rev-vdW-DF2 gives CH3OH on C6H6-precovered Mo(321) (1.2 C6H6/nm²) (1.67 nm² cell) (remark: this method missed its lab check on clean surfaces) an adsorption energy (negative if bound) of -0.98 eV.